With PET-OMat-S (machine-learned potential), we obtain for V_N^{×} (site 5 of 6) in gallium indium nitride (Ga5InN6) in P3m1 (48-atom supercell, referenced to the pure elements) a formation energy of 2.67 eV.